Calculated properties

Q: What does GGA-PBEsol give for NbTiC (P3m1) (m/n superlattice, m = 1, n = 1)?
A: The atomic volume is 13 Å³/atom.

Task: estimate the OFR2 result for Ag2SnAsP (P2/c) (2 + 2 superlattice) (remark: doubtful: it includes the strain energy of another functional's geometry).
Answer: formation enthalpy 0.1 eV atom⁻¹